DFT results

At the r2SCAN+rVV10 level, a polar o-phase (Pca21) Hf₀.₅Zr₀.₅O₂ (001) film with 12 layers of metal ions and vacuum on both sides (polarization along the c axis, alternating Hf/Zr layers, OH⁻ added to the positive side and H⁺ to the negative side, 1 of each per 26 Å² surface cell) (remark: not checked against measurements) shows a CN_eff (cation layer 7 from the polarization's positive face) of 6.8, a CN_eff (cation layer 8 from the polarization's positive face) of 6.8, a CN_eff (cation layer 9 from the polarization's positive face) of 6.8, a CN_eff (cation layer 10 from the polarization's positive face) of 6.8, a CN_eff (cation layer 11 from the polarization's positive face) of 6.7 and a CN_eff (cation layer 12 from the polarization's positive face) of 5.7. According to r2SCAN+rVV10, a polar o-phase (Pca21) HfO₂ (011) film with 8 layers of metal ions and vacuum on both sides (polar axis [001], positive face: F⁻ added, negative face: O → F, 2 each per 37 Å²) (remark: not checked against measurements; it may have no barrier to the lower form; only metastable) has a CN_eff (cation layer 7 from the polarization's positive face) of 6.5 and a CN_eff (cation layer 8 from the polarization's positive face) of 4.8. At the r2SCAN+rVV10 level, a free-standing (100) film of 16 cation layers cut from tetragonal (P42/nmc) ZrO2 (indexed on a 3.6 × 3.6 × 5.2 Å cell, bare) (remark: not checked against measurements) shows a layer-resolved ECoN averaged over both slab faces, cation layer 7 from the surface of 6.6 and a layer-resolved ECoN averaged over both slab faces, cation layer 8 from the surface of 6.7.